| compound | case | functional | remark | net adsorbate charge (Bader partitioning of the electron density) [e] | Δφ on adsorption [eV] | highest-frequency harmonic mode of the adsorbate [cm-1] |
|---|---|---|---|---|---|---|
| SiH3 adsorbed on Si-terminated CoSi2(111) precovered with 2.7 Me-amd per nm² | 1.49 nm² cell, Me-amd: N,N'-dimethylacetamidinate | rev-vdW-DF2 | the layer has a lower arrangement that the search missed | -0.11 | 0.25 | 2073 |